At the RPBE level, Rh self-diffusion in bulk fcc Rh (remark: the same calculation in r2SCAN missed its lab check) shows a formation energy of the Rh vacancy of 1.69 eV and a formation energy of the Rh self-interstitial of 6.00 eV.